Simulation summary

We ran PBEsol on LuPt2Si2 (space group P4/nmm) (partner: Fe(001), face: (0 0 1)) and found that its PBEsol work of adhesion Wad of the interface with Fe(001) is 3.90 J m-2.